Calculated properties

Compound; Space group; Case; Method; Remark; Result
RuSi; Pm-3m; free-standing 0.73 nm thick (100) film, 5 atomic layers, both faces Si-terminated; PBEsol on rescaled r²SCAN geometries; not checked against measurements; "E − E_bulk per atom (0 K, μ of excess atoms set to that of diamond-cubic Si) 0.470 eV/atom; nominal-area surface energy γ (0 K, excess atoms at the chemical potential of bulk Si in the diamond structure) 2.22 J/m2"
Al; Fm-3m; free-standing 1.03 nm diameter [100] nanowire, 21 atoms per repeat; r2SCAN; not checked against measurements; "energy per atom relative to the bulk crystal at 0 K 0.486 eV/atom; excess energy per unit nominal surface area at 0 K 1.26 J/m2"
Ta; Im-3m; free-standing 0.65 nm diameter [100] nanowire, 6 atoms per repeat; PBEsol on rescaled r²SCAN geometries; not checked against measurements; "energy per atom relative to the bulk crystal at 0 K 1.887 eV/atom; excess energy per unit nominal surface area at 0 K 2.74 J/m2"
tantalum(III) nitride; P-6m2; unsupported 1.27-nm-thick nanosheet with (10-10) faces, made, 10-atomic-layer slab, asymmetrically terminated, topmost layer Ta; r2SCAN; not checked against measurements; "energy per atom relative to the bulk crystal at 0 K 0.322 eV/atom; excess energy per unit nominal surface area at 0 K 3.04 J/m2"
dimolybdenum nitride; I4_1/amd; suspended 0.57 nm diameter [100]-oriented nanowire, 9 atoms per unit cell, composition Mo6N3; r2SCAN; "not checked against measurements; partly reconstructed from the ideal cut; magnetic here, unlike the bulk, perhaps spuriously"; "energy per atom relative to the bulk crystal at 0 K 1.215 eV/atom; excess energy per unit nominal surface area at 0 K 2.31 J/m2"
VSi2; P6222; free-standing 0.65 nm diameter [2-1-10] nanowire, 12 atoms per repeat, as V4Si8; PBEsol on rescaled r²SCAN geometries; "not checked against measurements; partly reconstructed from the ideal cut"; "energy per atom relative to the bulk crystal at 0 K 1.155 eV/atom; excess energy per unit nominal surface area at 0 K 2.41 J/m2"
molybdenum monophosphide; P-6m2; unsupported 1.12-nm-thick nanosheet with (10-10) faces, made, 8-atomic-layer slab, asymmetrically terminated, topmost layer P; r2SCAN; not checked against measurements; "energy per atom relative to the bulk crystal at 0 K 0.366 eV/atom; excess energy per unit nominal surface area at 0 K 2.28 J/m2"
nickel monosilicide; Pnma; unsupported 1.67-nm-thick nanosheet with (001) faces, made, 24-atomic-layer slab, Si-terminated on both sides, unrelaxed spacing of 0.59 Å to the subsurface Ni layer; r2SCAN; not checked against measurements; "energy per atom relative to the bulk crystal at 0 K 0.182 eV/atom; excess energy per unit nominal surface area at 0 K 2.05 J/m2"
MoSi2; I4/mmm; free-standing 3.13 nm thick (001) film, 24 atomic layers, both faces Si-terminated and cut 1.29 Å above the next Mo layer; r2SCAN; not checked against measurements; "energy per atom relative to the bulk crystal at 0 K 0.132 eV/atom; excess energy per unit nominal surface area at 0 K 2.46 J/m2"
tungsten silicide; I4/mmm; suspended 1.06 nm diameter [100]-oriented nanowire, 21 atoms per unit cell, composition W7Si14; r2SCAN; "not checked against measurements; magnetic here, unlike the bulk, perhaps spuriously"; "energy per atom relative to the bulk crystal at 0 K 0.829 eV/atom; excess energy per unit nominal surface area at 0 K 2.61 J/m2"
iridium; Fm-3m; unsupported 3.11-nm-thick nanosheet with (111) faces, made, thickness of 14 atomic planes; RPBE on rescaled r²SCAN geometries; not checked against measurements; "energy per atom relative to the bulk crystal at 0 K 0.122 eV/atom; excess energy per unit nominal surface area at 0 K 2.08 J/m2"
platinum; Fm-3m; suspended 1.01 nm diameter [100]-oriented nanowire, 21 atoms per unit cell; RPBE on rescaled PBEsol geometries; not checked against measurements; "energy per atom relative to the bulk crystal at 0 K 0.645 eV/atom; excess energy per unit nominal surface area at 0 K 1.68 J/m2"
ruthenium monoaluminide; Pm-3m; unsupported 1.9-nm-thick nanosheet with (110) faces, made, thickness of 9 atomic planes; r2SCAN; "not checked against measurements; magnetic here, unlike the bulk, perhaps spuriously"; "energy per atom relative to the bulk crystal at 0 K 0.214 eV/atom; excess energy per unit nominal surface area at 0 K 2.45 J/m2"
titanium(III) nitride; Fm-3m; suspended 0.49 nm diameter [110]-oriented nanowire, 6 atoms per unit cell, composition Ti3N3; r2SCAN; "not checked against measurements; magnetic here, unlike the bulk, perhaps spuriously"; "energy per atom relative to the bulk crystal at 0 K 1.385 eV/atom; excess energy per unit nominal surface area at 0 K 2.88 J/m2"
nickel monoaluminide; Pm-3m; suspended 0.46 nm diameter [100]-oriented nanowire, 4 atoms per unit cell, composition Al2Ni2; PBEsol on rescaled r²SCAN geometries; "not checked against measurements; the relaxation wasn't fully converged"; "energy per atom relative to the bulk crystal at 0 K 1.604 eV/atom; excess energy per unit nominal surface area at 0 K 2.50 J/m2"
cobalt monoaluminide; Pm-3m; unsupported 0.2-nm-thick nanosheet with (110) faces, made, 1 ML thick; r²SCAN on rescaled PBEsol geometries; not checked against measurements; "energy per atom relative to the bulk crystal at 0 K 1.397 eV/atom; excess energy per unit nominal surface area at 0 K 1.99 J/m2"